DFT results

Zn on Ga's site with added H near the interface of Al2O3 on cation-terminated In0.5Ga0.5As(001), 3.4 Å inside In0.5Ga0.5As from interface 1, the cation-terminated top In0.5Ga0.5As (001) surface capped by Al2O3 / DFT-r2SCAN (remark: one site in one model; shallow levels aren't counted) / stable charge across the gap of In0.5Ga0.5As: 0.00 e
slab model of the orthorhombic Pca21 Hf0.5Zr0.5O2 (101) surface (free-standing, 8 cation layers), polar axis: c, ordering: alternate Hf and Zr planes, adsorbate loading per face: 3 HCl per 37 Å² / r2SCAN on r2SCAN+rVV10 geometries (remark: not checked against measurements) / energy of the crystal that it was cut from relative to the bulk monoclinic (P21/c) phase: 54.6 meV per cation
bare Ru(0001), band of the rock of CH3 bonded to three Ru (the lower in wavenumber of 2 such; one mode per cell) at the reacting site after the step SiMe3* → SiMe2* + Me* (earlier: SiMe3(NMe2) dissociates at its bond to NMe2), 1.0 nm² cell / DFT-PBEsol (remark: such values missed their lab check in r2SCAN+rVV10; the product may have lower forms) / harmonic wavenumber: 413 cm-1
the aqueous cleavage of the Si-O bond of Si(C(CH3)3)(CH3)2-OSiH3 (a cluster model of a silylated oxide or low-k film) by water, 3 further explicit waters, in pure water, direct path with no adduct / ωB97M-V/C-PCM//B3LYP-D4 (remark: this method missed its lab check) / Gibbs energy barrier at 25 °C (largest rise from the reactants or any minimum reached first): 172.8 kJ/mol / log10 of the Eyring rate per bond in s⁻¹ (25 °C, in pure water): -17.5